Computed values

pristine Ir(111), band of the symmetric C-H stretch of CH3 bonded to C (the higher in wavenumber of 2 such; one mode per cell) at the reacting site after the step ZnEt2 → ZnEt* + Et*, 1.0 nm² supercell
functional: GGA-PBEsol
remark: such values missed their lab check in r2SCAN+rVV10; the product may have lower forms
harmonic frequency ω: 2923 cm-1